Calculated properties

Formula, Case, Theory, Mean H-Cu bond length between it and the substrate before the kick [Å], q_Bader of the kicked H (before the kick) [e], Mean Bader charge ⟨q_Cu⟩ of its bonding partners before the recoil [e]
clean Cu(111) surface after addition of 13.7 H/nm², "recoil ejection of H from the surface, outermost H atom with 3 H-Cu bonds to the surface, recoil along the outward surface normal, 0.66 nm² cell, 0 K", DFT (r2SCAN), 1.71, -0.25, 0.20